Simulation summary

## amorphous Si3N4 with 4.3 NH2 and 4.3 NH per nm², carrying the product of N-H* + Ru(dmpd)2 → N-Ru(dmpd)* + Hdmpd, reaction Ru(dmpd)* + H2 → RuH* + Hdmpd, 1.16 nm² slab cell, gas phase at 10 Pa
transition-state theory on r²SCAN+rVV10 results
remark: not checked against measurements; a spin crossing wasn't calculated; its edge-sharing tetrahedra may be unusually reactive; one patch of a glass that a learned potential made; the precursor's own reaction is doubtful; the product can fall back, so it assumes a further step that takes 1 s; the saddle covers only part of the step; the slab has a lower form
log10 of the net rate per site in s⁻¹ at 150 °C, ignoring competing reactions: -14.3
log10 of the net rate per site in s⁻¹ at 250 °C, ignoring competing reactions: -13.5
log10 of the net rate per site in s⁻¹ at 350 °C, ignoring competing reactions: -10.8
log10 of the net rate per site in s⁻¹ at 450 °C, ignoring competing reactions: -8.0

## surface-hydroxylated (-111)-oriented monoclinic HfO2 carrying 2.3 terminally bound and 2.3 bridged OH per nm², reaction Ru(tmm)(CO)3 → RuC7H6O3* (in which the surface's O-H bond parts; Ru(tmm)(CO)3 = tricarbonyl(trimethylenemethane)ruthenium), 1.31 nm² slab cell, gas phase at 10 Pa
transition-state theory on rev-vdW-DF2//r²SCAN+rVV10 results
remark: this method missed its lab check on sticking probabilities; the product can fall back, so it assumes a further step that takes 1 s
log10 of the net rate per site in s⁻¹ at 150 °C, ignoring competing reactions: -9.0
log10 of the net rate per site in s⁻¹ at 250 °C, ignoring competing reactions: -10.2
log10 of the net rate per site in s⁻¹ at 350 °C, ignoring competing reactions: -11.0
log10 of the net rate per site in s⁻¹ at 450 °C, ignoring competing reactions: -11.5

## clean Cu(111) surface, reaction SiH(NMe2)3 → Si(NMe2)3* + H* (SiH(NMe2)3 = tris(dimethylamino)silane) at a full inhibitor layer of butanethiol (bound by BuSH → C4H9S* + ½ H2; 6.1 per nm²), less one molecule per cell,, 1.48 nm² slab cell, gas phase at 10 Pa
transition-state theory on r²SCAN+rVV10 results
remark: not checked against measurements; a surface atom is drawn up, over an unknown barrier; from a constrained structure, not a true saddle; the final products' energy is unknown; with estimated vibrations
log10 of the net rate per site in s⁻¹ at 150 °C, ignoring competing reactions: -36.4
log10 of the net rate per site in s⁻¹ at 250 °C, ignoring competing reactions: -29.9
log10 of the net rate per site in s⁻¹ at 350 °C, ignoring competing reactions: -25.4

## TiN(111) surface with a full O monolayer at bulk-continuation N sites, one in three O present as O-H, reaction O-[C6H11]* + Ru(EtCp)2 → O-Ru(EtCp)* + [C6H11]EtCp (Ru(EtCp)2 = bis(ethylcyclopentadienyl)ruthenium) at a full inhibitor layer of 3-hexyne (bound by hexyne + H* → C6H11*; 3.1 per nm²), less one molecule per cell,, 1.62 nm² slab cell, gas phase at 10 Pa
transition-state theory on r²SCAN+rVV10 results
remark: not checked against measurements; a surface atom is drawn up, over an unknown barrier; from a constrained structure, not a true saddle; other bonds change too; the final products' energy is unknown; with estimated vibrations
log10 of the net rate per site in s⁻¹ at 150 °C, ignoring competing reactions: -58.9
log10 of the net rate per site in s⁻¹ at 250 °C, ignoring competing reactions: -47.8
log10 of the net rate per site in s⁻¹ at 350 °C, ignoring competing reactions: -40.3

## Mo(110)-(2×1)-O (0.5 ML, threefold hollow sites), reaction RuCp2 → Ru(C5H5)* + C5H5* (RuCp2 = bis(cyclopentadienyl)ruthenium), 1.12 nm² slab cell, gas phase at 10 Pa
transition-state theory on rev-vdW-DF2//r²SCAN+rVV10 results
remark: this method missed its lab check on sticking probabilities; a higher saddle may lie on the way; the product can fall back, so it assumes a further step that takes 1 s; with estimated vibrations
log10 of the net rate per site in s⁻¹ at 150 °C, ignoring competing reactions: -6.2
log10 of the net rate per site in s⁻¹ at 250 °C, ignoring competing reactions: -5.0
log10 of the net rate per site in s⁻¹ at 350 °C, ignoring competing reactions: -5.6
log10 of the net rate per site in s⁻¹ at 450 °C, ignoring competing reactions: -6.6

## clean W(110) surface, reaction Hf(NMe2)4 → C8H23HfN4* + H* (by C-H scission; Hf(NMe2)4 = tetrakis(dimethylamido)hafnium) at a full inhibitor layer of (dimethylamino)dimethyl(octyl)silane (bound by SiMe2(nOct)(NMe2) → SiC11H26N* + CH3*; 1.3 per nm²), less one molecule per cell,, 1.48 nm² slab cell, gas phase at 10 Pa
transition-state theory on rev-vdW-DF2//r²SCAN+rVV10 results
remark: not checked against measurements; with estimated vibrations
log10 of the net rate per site in s⁻¹ at 150 °C, ignoring competing reactions: -0.1
log10 of the net rate per site in s⁻¹ at 250 °C, ignoring competing reactions: -1.4
log10 of the net rate per site in s⁻¹ at 350 °C, ignoring competing reactions: -2.2

## a-Si2N2O with mixed termination (1.7 NH2 + 3.4 OH + 3.4 NH per nm²), reaction N-H* + RuCp2 → N-Ru(C5H5)* + CpH (RuCp2 = bis(cyclopentadienyl)ruthenium), 1.18 nm² slab cell, gas phase at 10 Pa
transition-state theory on optB88-vdW//r²SCAN+rVV10 results
remark: r2SCAN+rVV10 missed its lab check on sticking probabilities; its edge-sharing tetrahedra may be unusually reactive; one patch of a glass that a learned potential made; the product can fall back, so it assumes a further step that takes 1 s; the slab has a lower form; with estimated vibrations
log10 of the net rate per site in s⁻¹ at 150 °C, ignoring competing reactions: -22.3
log10 of the net rate per site in s⁻¹ at 250 °C, ignoring competing reactions: -17.2
log10 of the net rate per site in s⁻¹ at 350 °C, ignoring competing reactions: -13.7
log10 of the net rate per site in s⁻¹ at 450 °C, ignoring competing reactions: -11.1

## model SiOCH: methylated a-SiO2, 2.8 Si-CH3 nm⁻², 1.4 OH nm⁻², reaction C2H3O2* + HCl → AcOH + Cl* at a full inhibitor layer of acetic acid (bound by AcOH + OH* → C2H3O2* + H2O; 0.7 per nm²), 1.45 nm² slab cell, gas phase at 10 Pa
transition-state theory on optB88-vdW//r²SCAN+rVV10 results
remark: r2SCAN+rVV10 missed its lab check on layers' densities and losses; a higher saddle may lie on the way; one patch of a glass that a learned potential made; the saddle covers only part of the step; the slab may have a lower form
log10 of the net rate per site in s⁻¹ at 150 °C, ignoring competing reactions: -4.3
log10 of the net rate per site in s⁻¹ at 250 °C, ignoring competing reactions: -3.4
log10 of the net rate per site in s⁻¹ at 350 °C, ignoring competing reactions: -2.8
log10 of the net rate per site in s⁻¹ at 450 °C, ignoring competing reactions: -2.4